{"formula": "AgAl4", "sg": "I4/mmm, No. 139", "xc": "DFT-PBEsol", "remark": "doubtful", "average DOS within approximately ±0.2 eV of the Fermi level [states/eV per atom]": 0.328}
{"formula": "NaRhF6", "sg": "R-3, No. 148", "case": "-2.4% biaxial strain in the (0001) plane", "xc": "hybrid DFT (HSE06)", "net magnetic moment μ [μ_B/atom]": 0.25}